Simulation summary

Task: estimate the r²SCAN result for TbCo3B2 [P6/mmm] (remark: The state that began with all its spins parallel has moments of quite other sizes, and lies 17 meV per spin above this order in r2SCAN, which is far less than in the model. So its spins don't follow the model, and none of these values can be relied on).
Answer: Weiss temperature neglecting the 4f magnetic moments 20 K